Calculated properties

At the PBEsol+DMFT at 600 K, paramagnetic level, Li2CuO2 in Immm (double counting: following, bands: pbesol, kelvin: 600) shows a maximum single-axis long-lived local moment of the paramagnetic phase from DMFT of 0.86 Bohr magnetons and a largest DMFT instantaneous local moment m_inst along the spin quantisation axis of 0.95 Bohr magnetons.
According to r²SCAN+DMFT at 600 K, paramagnetic, pyrochlore Lu2V2O7 in Fd-3m (double counting: following, bands: r2scan, kelvin: 600) has a maximum single-axis long-lived local moment of the paramagnetic phase from DMFT of 0.98 Bohr magnetons and a largest DMFT instantaneous local moment m_inst along the spin quantisation axis of 1.51 Bohr magnetons.
According to PBEsol+DMFT at 600 K, paramagnetic, black dioptase (copper(II) metasilicate) (double counting: following, bands: pbesol, kelvin: 600) has a maximum single-axis long-lived local moment of the paramagnetic phase from DMFT of 0.86 Bohr magnetons and a largest DMFT instantaneous local moment m_inst along the spin quantisation axis of 0.94 Bohr magnetons.
At the PBEsol+DMFT at 600 K, paramagnetic level, monoclinic copper(II) oxide (double counting: following, bands: pbesol, kelvin: 600) shows a maximum single-axis long-lived local moment of the paramagnetic phase from DMFT of 0.83 Bohr magnetons and a largest DMFT instantaneous local moment m_inst along the spin quantisation axis of 0.94 Bohr magnetons.
At the r²SCAN+DMFT at 600 K, paramagnetic level, RuWO4 in P21 (double counting: following, bands: r2scan, kelvin: 600) shows a maximum single-axis long-lived local moment of the paramagnetic phase from DMFT of 0.02 Bohr magnetons and a largest DMFT instantaneous local moment m_inst along the spin quantisation axis of 1.18 Bohr magnetons.
According to r²SCAN+DMFT at 600 K with no U on the anions, paramagnetic, V2SiO4 in Fd-3m (double counting: following, bands: r2scan, kelvin: 600) has a maximum single-axis long-lived local moment of the paramagnetic phase from DMFT of 2.81 Bohr magnetons.
According to r²SCAN+DMFT at 600 K, paramagnetic, rhombohedral NiTaN2 in R-3m (double counting: following, bands: r2scan, kelvin: 600) has a maximum single-axis long-lived local moment of the paramagnetic phase from DMFT of 1.00 Bohr magnetons and a largest DMFT instantaneous local moment m_inst along the spin quantisation axis of 1.15 Bohr magnetons.